DFT results

r²SCAN run on As1 Ba1 F1 Rh1 (P4/nmm, no. 129) finished: V_zz at the Ba nucleus = -5.55 ×10²¹ V/m², EFG asymmetry (Ba) = 0.00, magnitude of the Ba quadrupole coupling constant = 31.7 MHz, Ba NQR frequency ν_NQR (highest line) = 15.8 MHz, V_zz at the Rh nucleus = 0.20 ×10²¹ V/m², EFG asymmetry (Rh) = 0.00
r²SCAN run on Cu2Au4Ge (Cmmm) finished: V_zz at the Cu nucleus = 2.53 ×10²¹ V/m², EFG asymmetry (Cu) = 0.29, magnitude of the Cu quadrupole coupling constant = 13.4 MHz, Cu NQR frequency ν_NQR (highest line) = 6.81 MHz, V_zz at the Ge nucleus = 4.62 ×10²¹ V/m², EFG asymmetry (Ge) = 0.39
r2SCAN+rVV10 run on C9H10N6O9Zn (P-1, no. 2) finished: V_zz at the Zn nucleus = 6.15 ×10²¹ V/m², EFG asymmetry (Zn) = 0.19, magnitude of the Zn quadrupole coupling constant = 18.1 MHz, Zn NQR frequency ν_NQR (highest line) = 5.40 MHz
r2SCAN+U run on Fe1 O12 V4 (P1, no. 1) finished: V_zz at the Fe nucleus = 2.22 ×10²¹ V/m², EFG asymmetry (Fe) = 0.77
r²SCAN run on Au3 In2 Sr2 (Cmcm, no. 63) finished: V_zz at the In nucleus = 6.97 ×10²¹ V/m², EFG asymmetry (In) = 0.57, magnitude of the In quadrupole coupling constant = 130 MHz, In NQR frequency ν_NQR (highest line) = 21.1 MHz
r²SCAN run on Ba1 P2 Pt2 Y1 (P-3m1, no. 164) finished: V_zz at the Ba nucleus = -11.6 ×10²¹ V/m², EFG asymmetry (Ba) = 0.00, magnitude of the Ba quadrupole coupling constant = 66.5 MHz, Ba NQR frequency ν_NQR (highest line) = 33.2 MHz, V_zz at the Y nucleus = -0.87 ×10²¹ V/m², EFG asymmetry (Y) = 0.00
r2SCAN+rVV10 run on Br6 Na2 Rb1 Sb1 (R3, no. 146) finished: V_zz at the Rb nucleus = 1.98 ×10²¹ V/m², EFG asymmetry (Rb) = 0.00, magnitude of the Rb quadrupole coupling constant = 6.40 MHz, Rb NQR frequency ν_NQR (highest line) = 3.20 MHz, V_zz at the Sb nucleus = -2.00 ×10²¹ V/m², EFG asymmetry (Sb) = 0.00
r2SCAN+U run on Cr1 K1 Na2 O4 (I222, no. 23) finished: V_zz at the O nucleus = -4.25 ×10²¹ V/m², EFG asymmetry (O) = 0.90, magnitude of the O quadrupole coupling constant = 2.63 MHz, O NQR frequency ν_NQR (highest line) = 0.706 MHz
r²SCAN run on Nb4 Ni4 P4 Ta1 (I4/m, no. 87) finished: V_zz at the Ta nucleus = -8.18 ×10²¹ V/m², EFG asymmetry (Ta) = 0.00, magnitude of the Ta quadrupole coupling constant = 627 MHz, Ta NQR frequency ν_NQR (highest line) = 134 MHz, V_zz at the Nb nucleus = -3.94 ×10²¹ V/m², EFG asymmetry (Nb) = 0.34
r2SCAN+rVV10 run on Ba1 S5 Sn2 (Pccn, no. 56) finished: V_zz at the Ba nucleus = 6.19 ×10²¹ V/m², EFG asymmetry (Ba) = 0.32, magnitude of the Ba quadrupole coupling constant = 35.3 MHz, Ba NQR frequency ν_NQR (highest line) = 18.0 MHz, V_zz at the Sn nucleus = 2.59 ×10²¹ V/m², EFG asymmetry (Sn) = 0.23
r2SCAN+U run on Ca2 O6 Ti1 V1 (C2/m, no. 12) finished: V_zz at the Ca nucleus = -1.88 ×10²¹ V/m², EFG asymmetry (Ca) = 0.21, magnitude of the Ca quadrupole coupling constant = 1.86 MHz, Ca NQR frequency ν_NQR (highest line) = 0.396 MHz, V_zz at the Ti nucleus = 2.89 ×10²¹ V/m², EFG asymmetry (Ti) = 0.34
r2SCAN+U run on monoclinic CeTaO4 finished: V_zz at the Ta nucleus = 10.2 ×10²¹ V/m², EFG asymmetry (Ta) = 0.61, magnitude of the Ta quadrupole coupling constant = 782 MHz, Ta NQR frequency ν_NQR (highest line) = 161 MHz